Simulation summary

crystal	symmetry	method	volume per atom [Å^3/atom]
YRu2P2	#139	PET-OMat-S (machine-learned potential)	15.7